First-principles data

Crystal & Case & Theory & Remark & Result \\
\hline
the gas-phase reaction La(NHMe)3 → La(NHMe)2 + NHMe & - & CCSD(T)//PBE0-D3(BJ) & not checked against measurements & bond dissociation energy at 298 K (as an enthalpy) 353.8 kJ mol⁻¹ \\
gas-phase reaction Li(Me-amd) → Li + Me-amd & Me-amd: N,N'-dimethylacetamidinato & r2SCAN-D4//PBE0-D3(BJ) & not checked against measurements & bond dissociation energy at 298 K (as an enthalpy) 345.8 kJ mol⁻¹ \\
gas-phase reaction BBr3(NCMe) → BBr3 + MeCN & NCMe: acetonitrile & ωB97M(2)//PBE0-D3(BJ) & this method missed its lab check & bond dissociation energy at 298 K (as an enthalpy) 44.5 kJ mol⁻¹ \\
gas-phase reaction CH3Cl → CH3 + Cl & - & PBE0-D3(BJ) & - & bond dissociation energy at 298 K (as an enthalpy) 348.9 kJ mol⁻¹; reaction entropy at a temperature of 298 K and a pressure of 1 bar 126 J/(mol K) \\
gas-phase reaction SbH2(vinyl) → SbH2 + vinyl & - & PBE0-D3(BJ) & not checked against measurements & bond dissociation energy at 298 K (as an enthalpy) 264.4 kJ mol⁻¹; reaction entropy at a temperature of 298 K and a pressure of 1 bar 163 J/(mol K) \\
gas-phase reaction Ir(Me-amd)(CO)2 → Ir(CO)2 + Me-amd & Me-amd: N,N'-dimethylacetamidinato & CCSD(T)//PBE0-D3(BJ) & not checked against measurements; spin-orbit coupling is treated only roughly; the program warned about an electronic state & bond dissociation energy at 298 K (as an enthalpy) 442.1 kJ mol⁻¹ \\
gas-phase reaction Ta(NtBu)Et3 → Ta(NtBu)Et2 + Et & - & CCSD(T)//PBE0-D3(BJ) & - & bond dissociation energy at 298 K (as an enthalpy) 309.3 kJ mol⁻¹ \\
gas-phase reaction W(nPr)Cl5 → WCl5 + nPr & - & ωB97M-V//PBE0-D3(BJ) & spin-orbit coupling is treated only roughly & bond dissociation energy at 298 K (as an enthalpy) 89.3 kJ mol⁻¹; Gibbs free energy of reaction at 298 K and 1 bar 28 kJ mol⁻¹; Gibbs free energy of reaction at 500 K and 1 bar -12 kJ mol⁻¹; Gibbs free energy of reaction at 700 K and 1 bar -52 kJ mol⁻¹ \\